Computed values

- InGaZnO4 in P2/m, Li on Zn's site next to Li on Zn's site, Ga and Zn ordered in rows, charge -1, spin 1/2, about Cs symmetry, nucleus: Li with 4 O at 1.95 to 2.01 Å, part of the defect, 2.01 Å from the atom with the most spin, mean of 2 alike: HSE06 ⁷Li A-tensor eigenvalue with the smallest absolute value 2.29 MHz, intermediate-magnitude principal component of the ⁷Li HFC tensor -5.41 MHz, ⁷Li principal hyperfine coupling constant of largest magnitude -6.29 MHz